DFT results

Within HSE06, DyAgCu4 [F-43m] is found to have a calculated Eg of 0.00 eV. Within r2SCAN+rVV10, monoclinic C₃H₉ClSi [No. 11] (under 0.5 GPa pressure) is found to have a calculated Eg of 6.51 eV.